Relaxed structures from a DFT study of these cases:
- W on Ga's site with added H near the interface of amorphous Al2O3 on β-Ga2O3(-201)
- W on Ga's site near the interface of amorphous Al2O3 on β-Ga2O3(-201)

They can include metastable forms and reference structures, such as a clean host or a free molecule. Learned potentials proposed many of the starting structures, and made any amorphous part.

A periodic cell (Al48Ga59O162W, charge +1), relaxed in r2SCAN:
270
Lattice="10.5862 0 0 0.3246 10.5813 0 0 0 25.3893" pbc="T T T"
Al 0.463 9.937 0.019
Ga 5.976 8.678 0.117
Ga 3.683 6.659 0.203
Ga 9.887 2.261 0.336
Ga 7.837 0.141 0.41
Ga 1.69 4.245 0.412
O 3.376 4.858 0.829
O 5.449 6.941 0.792
O 7.603 9.081 1.045
O 0.99 2.688 1.094
O 0.397 5.518 1.077
O 4.768 9.944 1.101
O 9.599 0.471 1.18
O 3.887 1.906 1.226
O 6.214 4.016 1.154
O 8.389 6.134 1.165
O 6.659 1.426 1.266
O 2.616 7.685 1.286
O 10.488 8.491 1.31
O 1.853 10.427 1.313
O 8.831 3.383 1.422
Ga 6.461 5.884 2.016
Ga 4.357 3.755 2.059
Ga 3.223 9.269 2.15
Ga 2.087 1.592 2.203
Ga 1.038 7.188 2.23
Ga 8.694 8.024 2.179
Ga 5.085 0.78 2.393
Ga 7.283 2.891 2.468
Ga 9.386 4.947 2.47
Ga 10.847 10.113 2.625
O 4.945 5.299 3.135
O 2.797 3.182 3.175
O 7.129 7.354 3.161
O 3.324 0.379 3.28
O 5.513 2.519 3.317
O 9.9 6.709 3.264
O 7.673 4.633 3.358
O 2.076 6.038 3.432
O 4.292 8.192 3.421
O 1.489 8.828 3.407
O 0.643 1.077 3.498
O 9.267 9.44 3.458
O 6.452 10.259 3.523
O 8.326 1.762 3.604
O 10.521 3.933 3.588
Ga 3.795 6.499 3.947
Ga 1.669 4.352 3.984
Ga 5.997 8.532 4.008
Ga 7.801 0.093 4.148
Ga 10.009 2.258 4.145
Ga 3.189 0.502 5.119
Ga 9.762 6.875 5.129
Ga 5.394 2.646 5.157
Ga 7.57 4.77 5.199
Ga 1.377 8.943 5.241
O 4.864 0.985 5.726
O 9.281 5.195 5.737
O 0.864 7.257 5.743
O 7.074 3.089 5.755
O 3.058 9.432 5.755
O 1.567 4.436 5.906
O 6.449 5.989 5.947
O 3.67 6.622 5.863
O 8.618 8.047 5.949
O 5.868 8.72 5.898
O 7.678 0.255 5.993
O 2.018 1.631 6.013
O 9.85 2.394 5.997
O 4.316 3.884 5.983
O 10.768 10.13 5.986
Ga 4.115 8.361 6.925
Ga 6.258 10.475 6.943
Ga 0.435 1.066 7.021
Ga 8.091 2.011 6.998
W 2.688 3.247 6.984
Ga 10.219 4.119 7.018
Ga 4.926 5.446 6.973
Ga 1.931 6.286 6.975
Ga 7.082 7.5 6.977
Ga 9.222 9.561 7.004
O 9.287 0.749 8.013
O 6.528 1.434 7.991
O 0.867 2.807 7.984
O 8.715 3.542 8.042
O 3.2 5.071 7.975
O 0.39 5.615 7.986
O 5.311 7.154 7.984
O 2.557 7.787 7.979
O 7.466 9.226 7.994
O 4.726 9.904 7.967
O 1.552 0.036 8.237
O 3.72 2.198 8.224
O 5.919 4.314 8.233
O 8.123 6.402 8.213
O 10.293 8.487 8.215
Ga 3.243 0.44 8.807
Ga 5.471 2.644 8.835
Ga 7.592 4.764 8.838
Ga 9.813 6.816 8.807
Ga 1.386 8.941 8.803
Ga 9.182 0.915 9.879
Ga 0.775 3.046 9.867
Ga 2.985 5.171 9.869
Ga 5.173 7.271 9.86
Ga 7.347 9.37 9.865
O 0.302 1.354 10.4
O 2.494 3.471 10.361
O 4.679 5.596 10.43
O 6.872 7.684 10.418
O 9.043 9.803 10.411
O 5.854 0.005 10.601
O 3.123 0.656 10.632
O 8.017 2.126 10.621
O 10.202 4.254 10.609
O 1.819 6.358 10.64
O 3.998 8.466 10.604
O 1.253 9.096 10.649
O 5.282 2.775 10.663
O 7.468 4.901 10.691
O 9.674 6.989 10.662
Ga 1.342 0.287 11.645
Ga 4.644 9.995 11.647
Ga 6.476 1.532 11.669
Ga 3.523 2.425 11.672
Ga 8.661 3.665 11.671
Ga 5.696 4.546 11.728
Ga 0.255 5.776 11.694
Ga 7.889 6.638 11.723
Ga 2.453 7.884 11.671
Ga 10.083 8.739 11.675
O 1.974 1.828 12.624
O 10.7 10.292 12.633
O 4.727 1.178 12.715
O 6.921 3.299 12.739
O 4.115 3.973 12.654
O 6.32 6.079 12.711
O 8.529 8.178 12.667
O 2.877 9.624 12.669
O 7.524 0.444 12.829
O 9.715 2.58 12.818
O 1.304 4.68 12.829
O 9.119 5.416 12.771
O 0.688 7.537 12.784
O 5.689 8.912 12.825
O 3.465 6.852 12.934
Ga 9.215 0.907 13.362
Ga 0.814 3.014 13.401
Ga 7.369 9.353 13.428
Ga 2.96 5.164 13.465
Ga 5.156 7.281 13.479
Al 2.79 9.74 14.446
Al 4.666 1.212 14.528
Al 6.884 3.385 14.545
Al 9.135 5.5 14.602
Al 0.562 7.646 14.608
O 4.452 10.151 14.934
O 6.296 1.76 14.992
O 1.294 0.261 15.136
O 8.546 3.876 15.065
O 0.189 5.974 15.107
O 9.082 0.989 15.19
O 0.736 2.931 15.222
O 5.661 4.537 15.204
O 2.166 8.24 15.159
O 3.521 2.316 15.348
O 2.877 5.057 15.266
O 8.007 6.684 15.31
O 5.327 7.378 15.317
O 7.262 9.495 15.26
O 9.983 8.761 15.395
Al 6.43 6.077 15.927
Al 1.852 1.725 16.014
Al 7.3 0.682 16.123
Al 4.061 3.901 16.099
Al 9.635 2.74 16.218
Al 5.558 9.058 16.172
Al 10.495 10.36 16.178
Al 1.353 5.158 16.449
Al 8.457 8.298 16.431
Al 2.339 8.313 16.971
O 5.638 0.137 17.056
O 0.107 1.384 17.122
O 7.965 2.268 17.056
O 10.47 4.182 17.185
O 8.719 10.207 17.238
O 1.498 6.785 17.339
O 6.744 8.081 17.337
O 3.947 9.055 17.258
O 2.643 4.17 17.427
O 6.931 5.245 17.392
O 1.038 9.466 17.447
O 2.604 1.043 17.546
O 5.091 3.513 17.66
O 9.307 7.19 17.7
Al 4.09 0.147 17.919
Al 6.97 3.402 18.092
Al 1.076 0.434 18.286
Al 8.211 5.936 18.363
Al 3.807 4.109 18.721
Al 0.322 7.414 18.688
Al 7.788 0.529 18.826
Al 10.212 4.096 18.919
O 8.459 4.247 18.989
Al 6.622 8.262 19.114
O 6.621 1.906 19.164
O 10.699 5.74 19.553
O 2.101 7.9 19.617
O 4.366 0.436 19.668
O 4.172 5.555 19.658
O 7.479 6.798 19.72
O 4.92 8.331 19.714
O 7.539 9.624 19.71
O 9.14 0.68 19.894
O 0.462 2.862 19.854
O 10.297 8.578 19.921
O 1.165 0.165 19.954
O 3.487 2.931 19.998
Al 3.604 7.168 20.112
Al 5.212 2.057 20.276
Al 1.938 3.058 20.813
Al 1.23 9.097 20.844
Al 4.408 9.704 20.795
Al 10.527 1.267 20.899
Al 9.055 9.594 20.864
O 5.816 3.712 20.965
Al 5.031 5.291 21.333
Al 0.328 5.813 21.3
Al 7.987 6.486 21.392
O 1.665 4.649 21.663
O 9.244 5.231 21.841
O 4.083 6.851 21.801
O 2.909 9.416 21.767
O 1.573 1.814 21.949
O 8.644 8.023 21.923
O 10.6 10.232 21.924
O 5.398 1.468 21.976
O 0.907 7.314 22
O 6.408 6.231 22.075
O 5.534 9.308 22.091
O 9.498 2.203 22.239
O 8.143 10.537 22.324
Al 6.158 0.06 22.743
Al 5.612 3.131 22.754
O 4.295 4.403 22.766
Al 5.482 7.63 22.822
Al 8.897 3.731 22.894
Al 9.263 0.639 23.208
Al 2.652 4.753 23.157
O 7.198 3.7 23.488
Al 3.103 9.397 23.552
Al 1.741 1.709 23.668
Al 0.976 7.362 23.731
Al 8.624 8.288 23.668
O 6.917 7.955 23.995
O 3.055 0.519 24.099
O 2.067 3.396 24.143
O 2.182 6.112 24.223
O 9.864 7.038 24.242
O 4.263 8.14 24.193
O 1.526 8.941 24.266
O 0.242 1.024 24.363
O 5.274 2.417 24.405
O 9.758 4.136 24.417
O 9.411 9.724 24.409
O 6.203 10.493 24.503
O 8.263 1.672 24.683
Al 4.491 0.969 25.127
Al 6.824 2.878 25.132
Al 9.581 5.655 25.294

A periodic cell (Al48Ga59O162W, charge -1, net moment 2 μB), relaxed in r2SCAN:
270
Lattice="10.5862 0 0 0.3246 10.5813 0 0 0 25.3893" pbc="T T T"
Al 0.462 9.931 0.021
Ga 5.968 8.679 0.115
Ga 3.681 6.65 0.214
Ga 9.877 2.246 0.341
Ga 7.826 0.142 0.406
Ga 1.69 4.228 0.441
O 3.381 4.848 0.803
O 5.451 6.937 0.762
O 7.608 9.071 1.014
O 0.983 2.662 1.069
O 6.203 4.016 1.145
O 0.403 5.513 1.051
O 8.39 6.13 1.14
O 4.766 9.954 1.081
O 9.589 0.465 1.161
O 6.652 1.433 1.24
O 3.88 1.908 1.227
O 2.607 7.697 1.256
O 10.49 8.492 1.287
O 1.848 10.427 1.295
O 8.798 3.385 1.373
Ga 6.454 5.879 2.009
Ga 4.341 3.758 2.08
Ga 2.076 1.597 2.225
Ga 1.042 7.188 2.231
Ga 8.691 8.019 2.172
Ga 3.214 9.271 2.156
Ga 5.068 0.786 2.412
Ga 7.27 2.891 2.472
Ga 9.374 4.944 2.463
Ga 10.841 10.11 2.619
O 4.939 5.309 3.108
O 7.123 7.354 3.134
O 2.758 3.211 3.15
O 9.898 6.712 3.239
O 3.318 0.377 3.283
O 5.507 2.516 3.319
O 7.663 4.631 3.341
O 2.081 6.036 3.402
O 4.296 8.182 3.392
O 1.494 8.833 3.389
O 9.259 9.439 3.436
O 0.624 1.074 3.467
O 10.515 3.918 3.542
O 6.458 10.248 3.494
O 8.33 1.752 3.573
Ga 1.648 4.37 4.046
Ga 3.793 6.494 3.96
Ga 5.993 8.525 4.013
Ga 7.797 0.091 4.152
Ga 10.008 2.257 4.151
Ga 3.2 0.497 5.145
Ga 9.75 6.889 5.115
Ga 5.403 2.645 5.182
Ga 7.558 4.771 5.194
Ga 1.382 8.961 5.234
O 4.892 0.965 5.718
O 7.099 3.075 5.737
O 9.259 5.215 5.716
O 0.841 7.293 5.732
O 3.075 9.41 5.737
O 2 1.623 5.945
O 4.317 3.914 5.899
O 1.431 4.557 5.904
O 6.433 5.986 5.935
O 3.674 6.625 5.861
O 8.608 8.06 5.939
O 5.871 8.715 5.893
O 7.687 0.254 5.99
O 9.857 2.386 5.992
O 10.775 10.149 5.973
Ga 4.108 8.341 6.932
Ga 0.471 1.091 7
Ga 8.118 2.022 7.005
W 2.674 3.27 6.997
Ga 10.253 4.158 6.988
Ga 4.9 5.418 6.95
Ga 1.888 6.275 6.958
Ga 7.07 7.498 6.961
Ga 9.229 9.574 6.989
Ga 6.26 10.48 6.973
O 9.319 0.757 8.011
O 6.591 1.42 8.017
O 0.839 2.86 8.004
O 8.722 3.57 8.023
O 3.149 5.105 7.989
O 0.36 5.652 8.024
O 5.303 7.125 7.981
O 2.533 7.792 7.967
O 7.471 9.223 7.995
O 4.74 9.848 7.989
O 1.549 0.057 8.244
O 5.899 4.311 8.23
O 8.092 6.425 8.226
O 10.27 8.518 8.233
O 3.82 2.088 8.252
Ga 3.263 0.44 8.797
Ga 5.467 2.621 8.822
Ga 7.579 4.765 8.819
Ga 9.785 6.842 8.81
Ga 1.38 8.957 8.79
Ga 5.176 7.26 9.846
Ga 9.193 0.909 9.865
Ga 0.779 3.04 9.865
Ga 2.987 5.164 9.863
Ga 7.348 9.367 9.855
O 0.3 1.356 10.435
O 2.497 3.466 10.386
O 6.863 7.691 10.445
O 9.035 9.811 10.44
O 4.676 5.596 10.456
O 8.038 2.114 10.646
O 10.215 4.24 10.647
O 4.007 8.444 10.628
O 6.185 10.576 10.621
O 3.118 0.629 10.654
O 5.306 2.778 10.682
O 7.473 4.898 10.692
O 1.828 6.341 10.676
O 9.666 6.991 10.681
O 1.252 9.089 10.655
Ga 1.354 0.277 11.641
Ga 4.644 9.983 11.64
Ga 6.484 1.527 11.661
Ga 3.533 2.411 11.66
Ga 8.666 3.658 11.668
Ga 5.702 4.531 11.719
Ga 0.259 5.767 11.694
Ga 7.892 6.633 11.722
Ga 2.457 7.874 11.67
Ga 10.086 8.736 11.677
O 4.734 1.172 12.728
O 1.99 1.812 12.653
O 4.126 3.955 12.678
O 6.329 6.064 12.732
O 8.534 8.17 12.691
O 2.877 9.607 12.686
O 10.711 10.281 12.658
O 6.934 3.298 12.755
O 9.12 5.414 12.79
O 0.687 7.533 12.799
O 7.516 0.452 12.859
O 9.709 2.588 12.856
O 1.298 4.683 12.865
O 5.68 8.916 12.853
O 3.46 6.851 12.965
Ga 9.219 0.903 13.354
Ga 0.823 3.004 13.398
Ga 7.368 9.351 13.42
Ga 2.968 5.152 13.461
Ga 5.16 7.271 13.473
Al 2.792 9.733 14.448
Al 4.667 1.213 14.524
Al 6.885 3.382 14.544
Al 9.138 5.495 14.606
Al 0.563 7.642 14.605
O 6.293 1.763 15.016
O 4.448 10.157 14.958
O 8.54 3.876 15.097
O 0.187 5.975 15.128
O 1.296 0.249 15.158
O 9.085 0.987 15.196
O 0.74 2.923 15.231
O 5.664 4.53 15.221
O 2.164 8.237 15.171
O 2.88 5.052 15.274
O 8.013 6.678 15.329
O 5.33 7.375 15.325
O 7.264 9.492 15.265
O 3.526 2.311 15.365
O 9.988 8.755 15.406
Al 6.43 6.072 15.927
Al 1.857 1.721 16.016
Al 7.309 0.671 16.115
Al 4.062 3.899 16.101
Al 9.641 2.731 16.219
Al 5.563 9.055 16.169
Al 10.501 10.356 16.176
Al 1.357 5.154 16.446
Al 8.46 8.295 16.428
Al 2.341 8.309 16.973
O 5.648 0.127 17.072
O 0.108 1.377 17.132
O 7.975 2.248 17.085
O 10.475 4.177 17.192
O 8.726 10.198 17.237
O 6.75 8.079 17.342
O 3.949 9.048 17.267
O 2.643 4.166 17.436
O 6.924 5.246 17.403
O 1.507 6.779 17.35
O 1.038 9.456 17.459
O 2.605 1.037 17.553
O 5.091 3.509 17.67
O 9.311 7.189 17.706
Al 4.093 0.141 17.919
Al 6.971 3.402 18.098
Al 1.076 0.427 18.29
Al 8.207 5.942 18.365
Al 3.807 4.11 18.726
Al 0.327 7.42 18.689
Al 7.796 0.544 18.81
Al 10.216 4.103 18.922
O 8.462 4.254 18.991
Al 6.628 8.274 19.113
O 6.622 1.912 19.175
O 10.706 5.744 19.557
O 2.104 7.905 19.62
O 4.364 0.441 19.667
O 4.173 5.559 19.655
O 7.48 6.807 19.721
O 4.923 8.338 19.707
O 7.546 9.636 19.701
O 9.15 0.689 19.878
O 0.466 2.871 19.858
O 10.299 8.583 19.919
O 1.171 0.168 19.958
O 3.485 2.935 20.005
Al 3.609 7.174 20.109
Al 5.21 2.062 20.279
Al 1.937 3.065 20.824
Al 4.412 9.709 20.794
Al 10.529 1.271 20.901
Al 1.229 9.099 20.852
Al 9.055 9.607 20.862
O 5.814 3.717 20.964
Al 5.03 5.295 21.336
Al 0.327 5.819 21.305
Al 7.987 6.496 21.394
O 1.665 4.657 21.668
O 9.24 5.237 21.828
O 4.09 6.859 21.793
O 2.916 9.423 21.766
O 8.644 8.033 21.922
O 10.599 10.237 21.914
O 5.392 1.472 21.973
O 1.572 1.818 21.955
O 0.905 7.327 21.993
O 6.407 6.235 22.072
O 5.554 9.312 22.07
O 9.496 2.208 22.224
O 8.144 10.558 22.3
Al 6.162 0.066 22.738
Al 5.609 3.131 22.763
O 4.29 4.404 22.76
Al 5.484 7.641 22.823
Al 8.892 3.731 22.889
Al 9.258 0.646 23.211
Al 2.65 4.753 23.172
O 7.195 3.7 23.483
Al 3.104 9.409 23.557
Al 1.74 1.713 23.68
Al 0.981 7.367 23.729
Al 8.627 8.281 23.675
O 6.918 7.957 23.982
O 3.06 0.529 24.094
O 2.064 3.399 24.146
O 2.196 6.133 24.199
O 9.868 7.032 24.226
O 4.272 8.162 24.173
O 1.524 8.951 24.248
O 0.237 1.02 24.346
O 5.277 2.413 24.403
O 9.763 4.144 24.387
O 9.413 9.721 24.387
O 6.204 10.494 24.488
O 8.262 1.661 24.655
Al 4.496 0.965 25.144
Al 6.826 2.877 25.148
Al 9.587 5.647 25.285

A periodic cell (Al48Ga59O162W, charge +3), relaxed in r2SCAN:
270
Lattice="10.5862 0 0 0.3246 10.5813 0 0 0 25.3893" pbc="T T T"
Al 0.475 9.942 0.002
Ga 5.99 8.665 0.107
Ga 3.697 6.652 0.177
Ga 9.905 2.27 0.314
Ga 7.856 0.129 0.396
Ga 1.699 4.254 0.373
O 3.381 4.856 0.842
O 5.455 6.933 0.81
O 1.004 2.707 1.107
O 0.399 5.516 1.083
O 7.604 9.082 1.066
O 4.787 9.908 1.113
O 9.617 0.476 1.188
O 3.91 1.891 1.219
O 6.231 3.995 1.151
O 8.391 6.124 1.159
O 6.687 1.391 1.302
O 2.636 7.665 1.29
O 10.498 8.494 1.31
O 1.872 10.43 1.312
O 8.861 3.362 1.449
Ga 4.376 3.738 2.03
Ga 6.477 5.867 2
Ga 3.239 9.249 2.121
Ga 2.107 1.586 2.172
Ga 1.042 7.182 2.196
Ga 8.705 8.018 2.163
Ga 5.131 0.739 2.348
Ga 9.394 4.939 2.45
Ga 7.31 2.865 2.452
Ga 10.863 10.116 2.607
O 2.824 3.16 3.188
O 4.961 5.267 3.155
O 9.905 6.704 3.246
O 7.151 7.331 3.181
O 3.358 0.36 3.253
O 5.533 2.497 3.316
O 7.671 4.62 3.343
O 2.075 6.053 3.441
O 1.506 8.833 3.394
O 0.683 1.066 3.529
O 4.288 8.189 3.474
O 9.295 9.429 3.478
O 10.512 3.94 3.617
O 6.455 10.252 3.57
O 8.337 1.773 3.673
Ga 1.67 4.352 3.897
Ga 3.806 6.477 3.926
Ga 6.015 8.507 4.006
Ga 10.04 2.248 4.143
Ga 7.823 0.077 4.151
Ga 3.306 0.381 5.055
Ga 5.466 2.563 5.128
Ga 9.736 6.893 5.089
Ga 7.533 4.787 5.16
Ga 1.355 8.954 5.207
O 9.242 5.213 5.708
O 0.837 7.275 5.723
O 4.889 0.954 5.762
O 7.073 3.105 5.786
O 3.029 9.429 5.789
O 1.602 4.409 5.868
O 3.651 6.53 5.899
O 8.588 8.045 5.938
O 5.844 8.7 5.918
O 7.69 0.265 6.014
O 2.222 1.732 5.96
O 9.984 2.401 6.049
O 4.22 3.72 6.007
O 6.396 5.963 5.952
O 10.761 10.148 5.985
W 2.664 3.212 6.938
Ga 8.061 2.007 7.036
Ga 10.153 4.181 6.996
Ga 4.902 5.464 7.014
Ga 1.892 6.315 6.953
Ga 7.063 7.485 6.976
Ga 4.109 8.358 6.953
Ga 9.196 9.541 6.998
Ga 6.27 10.445 6.981
Ga 0.35 1.031 7.065
O 0.356 5.64 7.935
O 9.28 0.783 8.037
O 6.506 1.435 8.006
O 1.049 2.966 8.018
O 8.705 3.548 8.033
O 3.076 4.945 7.987
O 5.271 7.131 8.003
O 2.537 7.788 7.971
O 7.456 9.217 8.003
O 4.708 9.902 7.978
O 1.552 0.08 8.171
O 3.703 2.203 8.207
O 5.879 4.299 8.193
O 8.11 6.389 8.189
O 10.288 8.494 8.191
Ga 3.242 0.436 8.837
Ga 7.56 4.766 8.842
Ga 9.788 6.832 8.813
Ga 1.372 8.963 8.795
Ga 5.456 2.637 8.87
Ga 9.165 0.935 9.927
Ga 2.967 5.173 9.935
Ga 5.157 7.285 9.898
Ga 7.331 9.384 9.892
Ga 0.784 3.073 9.978
O 0.317 1.355 10.343
O 2.518 3.46 10.374
O 4.679 5.586 10.396
O 6.869 7.685 10.396
O 9.041 9.808 10.386
O 5.832 0.027 10.593
O 3.108 0.664 10.636
O 7.993 2.155 10.611
O 10.179 4.288 10.592
O 1.793 6.382 10.62
O 3.978 8.489 10.593
O 1.249 9.124 10.626
O 5.269 2.786 10.676
O 7.444 4.908 10.679
O 9.659 7.009 10.652
Ga 1.335 0.3 11.658
Ga 6.466 1.546 11.693
Ga 3.524 2.433 11.719
Ga 8.637 3.69 11.691
Ga 0.233 5.809 11.714
Ga 7.869 6.658 11.732
Ga 2.435 7.906 11.679
Ga 10.066 8.758 11.68
Ga 4.634 10.006 11.669
Ga 5.685 4.559 11.751
O 1.945 1.852 12.606
O 10.68 10.32 12.6
O 4.714 1.186 12.723
O 6.911 3.313 12.743
O 4.101 3.998 12.654
O 6.298 6.103 12.691
O 8.513 8.198 12.652
O 2.862 9.636 12.668
O 7.526 0.445 12.808
O 9.72 2.582 12.779
O 1.302 4.686 12.798
O 9.101 5.432 12.761
O 0.677 7.558 12.775
O 5.691 8.912 12.806
O 3.46 6.857 12.907
Ga 9.206 0.925 13.375
Ga 0.799 3.036 13.419
Ga 7.36 9.366 13.444
Ga 2.942 5.185 13.48
Ga 5.139 7.297 13.494
Al 2.78 9.749 14.457
Al 4.66 1.214 14.553
Al 6.878 3.395 14.566
Al 9.123 5.515 14.61
Al 0.553 7.659 14.622
O 4.447 10.148 14.92
O 6.294 1.763 14.978
O 8.549 3.883 15.042
O 1.284 0.281 15.121
O 0.183 5.98 15.086
O 9.075 1 15.189
O 0.728 2.95 15.226
O 5.652 4.553 15.2
O 2.16 8.247 15.157
O 3.51 2.327 15.342
O 2.866 5.068 15.27
O 7.991 6.699 15.297
O 5.311 7.388 15.32
O 7.252 9.506 15.264
O 9.969 8.776 15.388
Al 6.421 6.092 15.939
Al 1.841 1.736 16.02
Al 7.285 0.7 16.136
Al 4.054 3.909 16.104
Al 9.624 2.755 16.224
Al 5.546 9.067 16.181
Al 10.483 10.371 16.185
Al 8.447 8.307 16.436
Al 1.344 5.162 16.457
O 5.621 0.154 17.041
O 7.951 2.294 17.031
Al 2.333 8.32 16.981
O 0.1 1.396 17.119
O 10.456 4.194 17.182
O 8.707 10.222 17.242
O 1.482 6.793 17.328
O 6.733 8.085 17.333
O 3.941 9.066 17.258
O 2.637 4.173 17.425
O 6.936 5.247 17.386
O 1.031 9.48 17.437
O 2.597 1.052 17.544
O 5.087 3.518 17.654
O 9.299 7.194 17.692
Al 4.081 0.158 17.923
Al 6.965 3.407 18.094
Al 1.071 0.443 18.284
Al 8.215 5.931 18.362
Al 3.805 4.111 18.719
Al 0.313 7.41 18.683
Al 7.782 0.517 18.843
Al 10.205 4.091 18.919
O 8.454 4.242 18.992
Al 6.619 8.252 19.115
O 6.622 1.9 19.154
O 10.691 5.738 19.546
O 2.102 7.9 19.601
O 4.367 0.436 19.669
O 4.174 5.556 19.655
O 7.48 6.791 19.717
O 4.92 8.328 19.717
O 7.535 9.614 19.718
O 0.459 2.853 19.845
O 1.164 0.161 19.949
O 9.136 0.669 19.904
O 10.3 8.572 19.918
O 3.492 2.928 19.992
Al 3.601 7.166 20.111
Al 5.213 2.053 20.269
Al 1.94 3.051 20.797
Al 1.235 9.093 20.832
Al 4.409 9.701 20.791
Al 10.532 1.26 20.892
Al 9.059 9.58 20.86
O 5.821 3.711 20.954
Al 5.036 5.291 21.321
Al 0.335 5.811 21.289
Al 7.992 6.475 21.384
O 1.668 4.642 21.651
O 9.256 5.228 21.845
O 4.081 6.846 21.803
O 2.909 9.409 21.76
O 1.575 1.807 21.936
O 8.652 8.011 21.915
O 10.606 10.223 21.928
O 5.411 1.467 21.975
O 0.921 7.307 21.994
O 6.413 6.227 22.072
O 5.521 9.308 22.106
O 9.505 2.196 22.242
O 8.148 10.513 22.339
Al 6.16 0.055 22.739
Al 5.624 3.135 22.733
O 4.308 4.404 22.763
Al 5.487 7.62 22.812
Al 8.912 3.73 22.882
Al 2.661 4.748 23.134
Al 9.272 0.631 23.193
O 7.213 3.705 23.474
Al 3.114 9.385 23.539
Al 1.749 1.702 23.647
Al 0.985 7.357 23.72
Al 8.63 8.295 23.651
O 6.926 7.953 23.995
O 3.061 0.511 24.092
O 2.082 3.387 24.13
O 2.178 6.09 24.232
O 9.872 7.044 24.242
O 4.269 8.12 24.201
O 1.541 8.932 24.271
O 0.253 1.026 24.366
O 5.288 2.427 24.399
O 9.764 4.121 24.43
O 9.416 9.727 24.419
O 6.21 10.497 24.51
O 8.267 1.68 24.697
Al 4.497 0.984 25.089
Al 6.843 2.892 25.096
Al 9.586 5.659 25.278
